Formula  Symmetry  Case  Method  N(E) within ~0.2 eV of E$_F$ [states/eV per atom]
Zr$_4$CN  No. 119  on the lattice of Ti4CN  HISS  0.333
Zn$_4$SnTe$_5$  No. 139  -  r2SCAN+SOC  0.261
Pb4SiGe3  R3m  on the lattice of Sn4SiGe3  HSE06 hybrid DFT  0.141
BaLaCuO$_4$  No. 107  -  DFT (PBEsol)  0.263